Calculated properties

Compound & Symmetry & System & Functional & Result \\
\hline
monoclinic BaGe$_{3}$O$_{10}$Y$_{2}$ & P2$_{1}$/m, #11 & at 300 K & r2SCAN meta-GGA & phononic part of the thermal conductivity for heat flow along the crystallographic a axis 3.3 W/m-K; lattice thermal conductivity along the b axis 2.5 W/m-K; lattice thermal conductivity along [001] 3.3 W/m-K \\
monoclinic Ag$_{2}$CdS$_{3}$SiTe & Cm, #8 & at 300 K & r2SCAN meta-GGA & κ$_{lat}$ 0.59 W/m-K; lattice thermal conductivity κ$_{l}$ in the absence of isotopic disorder 0.60 W/m-K; phonon thermal conductivity κ$_{ph}$ in grains of size 100 nm 0.47 W/m-K; thermal diffusivity α (lattice only) 0.38 mm²/s; heat capacity at constant volume (C$_{v}$) 1.56 MJ/(m³ K); heat-capacity-weighted anharmonic linewidth-to-frequency ratio in percent 6.0 \\